r²SCAN+rVV10 gives Bi5MnPr3 [P63/mcm] a unscreened plasma energy of free electrons of 3.33 eV, a least unscreened plasma energy over polarisations of 2.22 eV, a lowest plasmon of 14.37 eV, a sunlight absorbed by an opaque piece of 44 %, a daylight through a 10 nm film of 21 % and a width of hyperbolic range of 0.00 eV.